ordered Ga0.5Al0.5Sb (#115), point defect F(i) | a hydrogen-like model (on r²SCAN+rVV10's band mass) (remark: a hydrogen-like estimate) | defect's acceptor level, above the valence-band top: 0.02 eV | defect's deepest level, from the nearer band edge: 0.02 eV
Mn2VGe (#225), (1 1 0) slab | DFT (r2SCAN) | adsorption energy of whole NH3 in r2SCAN: -0.90 eV
UTcIr2 (#123) | DFT (r2SCAN) | density: 18.51 g/cm³ | energy above competing phases: -51 meV/atom | cohesive energy: 7.08 eV/atom | states at Fermi level: 0.64 per eV per atom
ordered ZnTe0.75Se0.25 (#215), point defect Cu(i) | the study of a defect (r²SCAN+rVV10, against HSE06's band edges) | defect's formation energy in mid-gap, under the growth that favours it: 1.38 eV | interstitial's formation energy in mid-gap, from its element: 1.38 eV
Rb24Pb7GeF48 (#1) | DFT (r2SCAN) | energy of formation: -2.7 eV/atom
orthorhombic GeS2, point defect Cl(i) | the study of a defect in DD-RSH-CAM (with r²SCAN's lattice and size correction) | defect's donor level by DD-RSH-CAM, below the conduction-band bottom: 2.43 eV | defect's acceptor level by DD-RSH-CAM, above the valence-band top: 2.24 eV | defect's deepest level by DD-RSH-CAM, from the nearer band edge: 2.24 eV
ScFeB4 (#55), point defect N(i) | DFT (r2SCAN) (remark: with the framework broken) | binding energy of one added N atom: -1.71 eV
Ti3AlN (Pm-3m), neutral N vacancy | DFT (r2SCAN) | change of the net moment by a vacancy: 0.00 μB
Ba4Ge2O (P21/m) | r²SCAN+rVV10 | energy of formation: -1.2 eV/atom
CuCdAlTe3 (#9) | hybrid DFT (HSE06) | calculated least direct gap: 1.53 eV | calculated band gap with spin-orbit coupling: 1.36 eV
Y2SiTe (I41/amd), (100) surface | DFT (r2SCAN) (remark: on (100), C next to Y, H to Si and Y) | barrier to splitting gaseous CH4 in r2SCAN: 1.116 eV | barrier to splitting adsorbed CH4 in r2SCAN: 1.30 eV | transition-state energy for splitting CH4 in r2SCAN: 1.12 eV | energy of CH4's fragments side by side in r2SCAN: 0.76 eV
Ba2MnTiO6 (#166) | DFT (r2SCAN) | bulk modulus: 143 GPa
V5C2 (P-1) | DFT (r2SCAN) | density: 5.87 g/cm³ | energy above competing phases: 56 meV/atom | cohesive energy: 5.95 eV/atom | states at Fermi level: 0.58 per eV per atom
RuN2 (Pnnm) | DFT-PBEsol | density: 8.13 g/cm³ | energy above competing phases: 182 meV/atom | states at Fermi level: 0.35 per eV per atom
Sc3Ge2 (#127), (3 1 0) slab | DFT (r2SCAN) | surface energy: 1.4 J/m2
CdInPSe (#160) | the study of doping limits (r²SCAN+rVV10, against HSE06's band edges) | n-type doping limit below the conduction-band bottom: -0.47 eV | p-type doping limit above the valence-band top: 0.51 eV
LiHg3 (#194) | DFT (r2SCAN) | bulk modulus: 31 GPa
Y11Ge10 (I4/mmm) | DFT (r2SCAN) | density: 5.76 g/cm³ | energy above competing phases: 24 meV/atom | cohesive energy: 4.97 eV/atom | states at Fermi level: 0.38 per eV per atom
CaGeO3 perovskite (#62), point defect P(i) | r²SCAN, against HSE06's band edges | defect's donor level, below the conduction-band bottom: 0.11 eV | defect's acceptor level, above the valence-band top: 3.77 eV | defect's deepest level, from the nearer band edge: 1.82 eV
ZnGeAsP (#9) | HSE06 with spin-orbit coupling where it matters, at 300 K | density-of-states mass of the holes in HSE06: 0.35 mₑ
SrAu2Zn4 (P42/mnm) | DFT (r2SCAN) | density: 9.42 g/cm³ | energy above competing phases: 8 meV/atom | cohesive energy: 2.49 eV/atom | states at Fermi level: 0.33 per eV per atom
Tb4P3 (#166) | r²SCAN+D4 | elongation of the equilibrium shape: 1 | flatness of the equilibrium shape: 1.17 | mean surface energy of the equilibrium shape: 0.96 J/m² | formation energy of a 5 nm particle: -1.378 eV per atom
In6Se7 (#11) | r²SCAN+rVV10 | net moment: 0.0 μB/atom
Rb2HgSiSe4 (#121), (1 0 0) slab | DFT (r2SCAN) | surface energy: 0.2 J/m2
NdNbO4 (#15), (0 1 0) slab | DFT (r2SCAN) | adsorption energy of H2O on a metal or metalloid ion: -1.04 eV | adsorption energy of NH3 on a metal or metalloid ion: -0.97 eV | adsorption energy of H2O on a metal or metalloid ion less that of NH3: -0.06 eV
Cu8TiSn3S12 (#1) | hybrid DFT (HSE06) | net moment: 0.0 μB/atom
BaW2O6 (Cmcm) | HSEsol | calculated band gap: 0.0 eV
SrMg11Pt (#12), (1 1 1) slab | DFT (r2SCAN) | work function: 3.4 eV
ZrTi6Sn4 (#166) | r²SCAN+rVV10 | calculated band gap: 0.0 eV
Sr3Au2 (#148) | r²SCAN+rVV10 | net moment: 0.0 μB/atom
Zr5TcZn4 (P4/mmm), (001) surface | RPBE | adsorption energy of O by RPBE: -2.10 eV | adsorption energy of CO by RPBE: -2.73 eV | adsorption energy of O less that of CO by RPBE: 0.64 eV
Y2In (#194), neutral point defect V(In), In-rich | DFT (r2SCAN) | defect formation energy: 2.9 eV